W$_5$Cu (C2/m) by DFT (r2SCAN) -> average W-site bond length (12 nearest neighbors) 2.822 Å